Computed values

compound, space group, observed, method, remark, result
orthorhombic As4GaLi, "F222, #22", -, r2SCAN+rVV10, -, modulus of rigidity (G) 21 GPa; Young's modulus of elasticity 53 GPa
cubic Ag8Si2Zn3, "I-43m, #217", -, r2SCAN, -, enthalpy of formation 0.1 eV atom⁻¹
zincblende MgSe, "F-43m, #216", "MgSe (phase not stated): density 4.21 g/cm³, cohesive energy 662 kJ/mol (heats of formation)", r2SCAN+rVV10, -, density ρ 3.30 g cm⁻³; atomization energy per atom 3.71 eV atom⁻¹
hexagonal BiPd(20-21) slab, "P6_3/mmc, #194", -, r2SCAN, perhaps lowered by a distortion, surface energy 0.7 J/m²
CuScSe2, P-3m1, -, r2SCAN+rVV10, -, atomic volume 21 Å^3/atom
AgCd, Pm-3m, -, r2SCAN+rVV10, -, modulus of rigidity (G) 22.3 GPa; Young's modulus of elasticity 62.1 GPa
Ba2GeTe, Cmcm, -, "r2SCAN+rVV10, for the best-conducting or the mean polarisation", above a zero of ε1 at 0.41 eV that is too damped to count, lowest plasmon energy (best-conducting or mean polarization) 10.43 eV
Na11LiAl4F24, R-3, -, r2SCAN, -, density ρ 3.00 g cm⁻³; energy above the convex hull of competing phases 14 meV/atom; atomization energy per atom 4.62 eV atom⁻¹
monoclinic AsFePd, "P2_1/m, #11", -, r2SCAN, -, enthalpy of formation -0.2 eV atom⁻¹
KPbLaSn2Te5, R3m, -, HSE06+D3, -, energy above the convex hull of competing phases 27 meV/atom
tetragonal BaEuF4, "I4_1/amd, #141", -, r2SCAN, -, atomic volume 18 Å^3/atom
rhombohedral Li2MoO6Ti, "R3, #146", -, "r2SCANh, of the electrons alone, at long wavelengths", -, birefringence δ 0.124; index of refraction 2.230